Calculated properties

r2SCAN run on PtSnSe in Pca21 finished: E(VB) − E(VB−1) = 0.25 eV
r²SCAN+rVV10 run on C8H20N22O6 in P-1 finished: E(VB) − E(VB−1) = 0.28 eV
r2SCAN run on Dy2Ti2O5Se2 in I4/mmm finished: E(VB) − E(VB−1) = 0.00 eV
r2SCAN run on BaThWN4 in P21/m finished: E(VB) − E(VB−1) = 0.08 eV
r2SCAN run on LiBaYO3 in Cmcm finished: E(VB) − E(VB−1) = 0.00 eV
r2SCAN run on cotunnite-type barium hydride finished: E(VB) − E(VB−1) = 0.00 eV
r2SCAN run on Li3SrTcN3 in R-3 finished: E(VB) − E(VB−1) = 0.11 eV
r²SCAN+rVV10 run on K2PdBr2Cl2 in Pmm2 finished: E(VB) − E(VB−1) = 0.00 eV
r2SCAN run on Rb3TlF6 in I4/mmm finished: E(VB) − E(VB−1) = 0.51 eV
r²SCAN+rVV10 run on Cs2P3 in Fddd finished: E(VB) − E(VB−1) = 0.00 eV
r²SCAN+rVV10 run on arsenic(III) sulfide in Pnma finished: E(VB) − E(VB−1) = 0.00 eV
r2SCAN run on Ca2CeHfAs4 in P2/m finished: E(VB) − E(VB−1) = 0.00 eV
r2SCAN run on Ba2(O2)F2 in C2/m finished: E(VB) − E(VB−1) = 0.14 eV
r2SCAN run on Ba2PdTiO6 in Fm-3m finished: E(VB) − E(VB−1) = 0.00 eV
r2SCAN run on AgInSiS4 in I-4 finished: E(VB) − E(VB−1) = 0.29 eV
r2SCAN run on bismuth niobate in C2 finished: E(VB) − E(VB−1) = 0.65 eV